{"formula": "KHCl2", "sg": "I4/mcm, No. 140", "xc": "DFT-PBEsol", "C33 [GPa]": 21.36, "C44 [GPa]": 6.28, "Poisson's ratio (Voigt–Reuss–Hill average)": 0.267, "polycrystalline longitudinal elastic wave velocity vl [km s⁻¹]": 3.655, "shear sound speed (polycrystalline) [km s⁻¹]": 2.059, "Debye temperature from elastic constants [K]": 239.5}
{"formula": "Hf3CN2", "sg": "I4/mmm", "xc": "DFT-r2SCAN", "C33 [GPa]": 564.3, "C44 [GPa]": 180.3, "Poisson's ratio (Voigt–Reuss–Hill average)": 0.210, "polycrystalline longitudinal elastic wave velocity vl [km s⁻¹]": 6.340, "shear sound speed (polycrystalline) [km s⁻¹]": 3.841, "Debye temperature from elastic constants [K]": 555.0}
{"formula": "Zr3PdZn2", "sg": "P4/mmm, No. 123", "xc": "DFT-PBEsol", "C33 [GPa]": 147.8, "C44 [GPa]": 49.58, "ħω_p (directional average) [eV]": 3.649, "ωp (basal plane) [eV]": 3.722, "ωp ∥ c [eV]": 3.498, "ρ0λ averaged over transport directions [10⁻¹⁶ Ω m²]": 13.06}
{"formula": "IrPtNi2Si2", "sg": "P4mm, No. 99", "xc": "DFT-HSE06", "C33 [GPa]": 416.4, "C44 [GPa]": 94.96, "Poisson's ratio (Voigt–Reuss–Hill average)": 0.351, "polycrystalline longitudinal elastic wave velocity vl [km s⁻¹]": 5.370, "shear sound speed (polycrystalline) [km s⁻¹]": 2.575, "Debye temperature from elastic constants [K]": 373.6}